First-principles data

| Compound | Space group | Method | Result |
|---|---|---|---|
| Li2FeAlO4 | P2/m | r²SCAN+U | shear modulus 94 GPa; Young's modulus 230 GPa |
| Si2H6IBr | P21 | r²SCAN+D4 | magnetic moment 0.00 μB per atom |
| Ac2MgO4 | I4/mmm | DFT-HSE06 | calculated least direct gap 4.04 eV |
| PdSiS3 | C2/m | optB86b-vdW | magnetic moment 0.00 μB per atom |